According to r²SCAN, a H interstitial defect in zincblende indium phosphide (space group No. 216) has a metastable acceptor ionization energy (0/−) of 0.75 eV. According to HSE06, the AlCd2AgTe4 (1 1 0) surface (space group No. 121) (outermost layer Te, subsurface 2 Cd, from the bulk band edges) has a VBM depth below vacuum of 5.76 eV. According to r²SCAN+rVV10, Y2NBr3 (space group C2/m) has an E_f of -2.12 eV atom⁻¹. According to r²SCAN with HSE06 band edges, C replacing O in Zr3O3N2 (space group No. 8) (Wyckoff site 2a, (x, y, z) = (0.55, 0, 0.01), atomic chemical potentials minimizing the defect formation energy) (remark: further charges may be stable) has a formation energy with the Fermi level at midgap of 3.48 eV.